| Crystal | Symmetry | Case | Method | Remark | Result | experimental value |
|---|---|---|---|---|---|---|
| TiCr2 | - | (10-10) film, about 8 Å thick, with Fe for the outermost Cr | DFT-PBEsol | - | DOS within ~0.2 eV of E_F 1.165 states/eV per atom; electron spin polarization in an energy window around E_F -1.71 %; largest on-site spin moment 1.307 μB | - |
| P4SeS5 | P1 | - | PBE0-1/3 | doubtful: it includes the strain energy of another functional's geometry | E_mix (ref. P2S3 and P2Se3, both P21/c) 1.547 meV per atom | - |
| InAg3 | P6_3/mmc | (0001) slab, 9.5-Å-thick slab | DFT-HSE06 | doubtful: it includes the strain energy of another functional's geometry | γ_surf 0.70 J/m² | - |
| D022 Pd3Nb | - | sodium incorporated on the palladium sublattice (NaPd) (site 1 of 2), 1 out of 27 | DFT-r2SCAN | - | energy of substitution 2.08 eV | - |
| CoIr4 | - | (0001)-oriented slab, ≈11-Å-thick layer, film plane {111} in the underlying cubic frame, outermost Ir exchanged for Rh | DFT (LDA) | - | DOS within ~0.2 eV of E_F 1.479 states/eV per atom; electron spin polarization in an energy window around E_F -5.02 %; largest on-site spin moment 1.319 μB | - |
| Cs5HF4 | I4/m | - | DFT-r2SCAN | - | heat of formation -2.34 eV per atom | - |
| modified-fluorite ruthenium oxide | - | chromium incorporated on the ruthenium sublattice (CrRu), 1 out of 8 | DFT-r2SCAN | doubtful | DOS within ~0.4 eV of E_F 0.449 states/eV per atom; net spin magnetic moment per cell 2.987 μB | - |
| V8N | P4_2/mnm | - | PET-OMAD-S (machine-learned potential) | - | compression modulus 194 GPa | - |
| NbMo3SSe7 | P3m1 | Cl substituting for S, 1 in 4 | DFT-HSE06 | - | DOS within ~0.4 eV of E_F 0.204 states/eV per atom | - |
| InFe2Ba3O9 | P-3m1 | aluminum incorporated on the iron sublattice (AlFe), 1 out of 4 | DFT-PBEsol | - | DOS within ~0.4 eV of E_F 0.333 states/eV per atom; electron spin polarization in an energy window around E_F -10.11 %; net spin magnetic moment per cell 9.465 μB; largest on-site spin moment 2.351 μB | - |
| AgPd2Y4 | R-3m | cobalt incorporated on the palladium sublattice (CoPd), 1 out of 8 | PET-OMat-S (machine-learned potential) | - | energy of substitution 1.33 eV | - |
| barium titanium oxide | C2/c | - | DFT-r2SCAN | - | heat of formation -3.30 eV per atom | BaTiO3 (P4mm): formation enthalpy = -1659.8 kJ/mol (298 K) |
| Mo4Zr4CN7 | Pm | neutral native nitrogen interstitial (N_i), 32-site supercell, all Δμ = 0 relative to the elemental phases | DFT-HSE06 | doubtful: it includes the strain energy of another functional's geometry | E_f 0.30 eV | - |
| AlGaIn2P4 | Pc | neutral indium antisite on the aluminum site (InAl), 32-site supercell, all Δμ = 0 relative to the elemental phases | r²SCAN+D3(BJ)-ATM | - | E_f 0.64 eV | - |
| A15 SnMo3 | Pm-3n | - | DFT-HSE06 | - | DOS within ~0.4 eV of E_F 0.473 states/eV per atom | - |
| Hg2CdMg2Te5 | C222 | - | mTASK | - | m_e* 0.15 m₀ | - |
| Cs4TlCl5 | I4 | neutral Tl interstitial, 40-atom cell | MS-PBEl | - | net spin magnetic moment per cell 1 μB; largest on-site spin moment 0.134 μB | - |
| NbNi2Al | P63/mmc | (11-20) surface, 10.0 Å film | v2-sregTM | - | DOS within ~0.2 eV of E_F 0.768 states/eV per atom | - |
| RuZr2Ge2 | P4/mbm | (100) slab, 16.1-Å-thick slab | DFT-PBEsol | - | γ_surf 2.11 J/m² | - |
| Cu5Pt4 | I4/mmm | (001) slab, 3.8-Å-thick slab | r²SCAN+SOC | doubtful: it includes the strain energy of another functional's geometry | γ_surf 1.99 J/m² | - |
| AlZn2AgSe4 | I-42m | (100) slab, 14.4-Å-thick slab | HISS | - | computed direct band gap 2.402 eV | - |
| ZnHg2Cd2S5 | I-4m2 | arsenic incorporated on the sulfur sublattice (AsS) (next to 2 Hg and 2 Zn), x_As = 20% | PBEsol0 | - | computed energy gap between occupied and unoccupied states 0.000 eV | - |
| Al4AuCuSc6 | I4/mmm | - | DFT-r2SCAN | doubtful: the cell and its end members may not have kept one structure | E_mix (ref. Sc3CuAl2 and Sc3AuAl2, both P4/mmm) 2.406 meV per atom | - |
| Cu2LiNa3As2 | Pm | - | DFT-PBEsol | - | m_e* 0.27 m₀ | - |
| metallic rhodium | - | vanadium on a lattice site, x_V = 3.7% | vdW-DF | - | DOS within ~0.4 eV of E_F 1.288 states/eV per atom | - |
| Zn4AuPd3Sr4 | Pm | - | DFT (LDA) | - | DOS within ~0.4 eV of E_F 0.447 states/eV per atom | - |
| ZnIr4Fe | - | (110)-oriented slab, ca. 8 Å thick, outermost iron exchanged for manganese | DFT-PBEsol | - | DOS within ~0.2 eV of E_F 1.135 states/eV per atom; electron spin polarization in an energy window around E_F 4.54 %; largest on-site spin moment 3.252 μB | - |
| Ba2SrNBi | P4/mmm | neutral lithium interstitial (Li_i), 30-site supercell | DFT-HSE06 | - | computed energy gap between occupied and unoccupied states 0.000 eV | - |
| SnIn2Br2I2 | P-1 | - | HISS | - | computed width of the largest electronic gap close to E_F 1.817 eV; computed energy gap between occupied and unoccupied states 1.817 eV | - |
| Cu3Pt | I4/mmm | gold incorporated on the copper sublattice (AuCu) (site 2 of 2), 1 out of 24 | PET-OMat-S (machine-learned potential) | - | energy of substitution 0.33 eV | - |
| Zn2Ca2SiGe | P-6m2 | (11-20) slab, 4.2-Å-thick slab | PET-OMAD-S (machine-learned potential) | - | γ_surf 1.08 J/m² | - |
| InMgBa4 | P4/mmm | (110) slab, 9.0-Å-thick slab | DFT-r2SCAN | - | E_vac − E_F 2.56 eV | - |